First-principles data

Formula	Symmetry	Functional	Remark	Mixing enthalpy with respect to Pm-3m Ca₃NBi and Pm-3m Sr₃NBi [meV atom⁻¹]
SrCa₂NBi	#123	PBEsol	doubtful: the cell and its end members may not have kept one structure	17.51